Calculations on ordered Ga0.5In0.5Sb (P3m1) with SevenNet-0 (machine-learned potential) yield a V/N of 33.3 A^3/atom.
With DFT-PBE, we obtain for YbScSb4 (Amm2) a V/N of 25.5 A^3/atom.
With PBE+D3(BJ), we obtain for ZrPtS4 (P2/m) a shortest bond length from S to its first coordination sphere of 2.423 Å and a largest S–ligand distance in the first coordination shell of 2.553 Å.
Calculations on ordered PtS1.25Se0.75 (Cm) with DFT-PBEsol yield a hole effective mass (harmonic mean over directions) of 0.737 m_0.
Calculations on CdMg2O3 (P3m1) with PBE0@PBE yield a theoretical lowest direct bandgap of 3.085 eV.
With rev-vdW-DF2, we obtain for AuAlS2 (P4/mmm) (-1% (010) biaxial strain) a V/N of 17.3 A^3/atom.
With DFT-PBE, we obtain for GdScFe4 (F-43m) (remark: not the ground state) a D(E) averaged from about 0.2 eV below to about 0.2 eV above E_F of 0.984 states/eV per atom, a spin polarisation near the Fermi level of -4.66 % and a largest single-site spin moment (m_max) of 6.758 μ_B.
Calculations on SnPb3 (P-4m2) with PET-MAD-S 1.6 (machine-learned potential) yield a compression modulus of 34 GPa.